| Crystal | Symmetry | Method | Result |
|---|---|---|---|
| Sr5V3O13 | P63/m | r2SCAN shifted to the HSE06 gap | refractive index n (λ → ∞) 1.84; electronic contribution to the dielectric constant 3.37; index of refraction at 589 nm 1.87; Δn (long-wavelength limit) 0.009; birefringence at 589 nm 0.012; Abbe number 33 |
| Nd3MoO7 | #19 | r2SCAN+U shifted to the HSE06 gap | refractive index n (λ → ∞) 2.19; electronic contribution to the dielectric constant 4.80; index of refraction at 589 nm 2.33; Δn (long-wavelength limit) 0.075; birefringence at 589 nm 0.114; direct absorption onset at α = 1 μm⁻¹ 2.16 eV |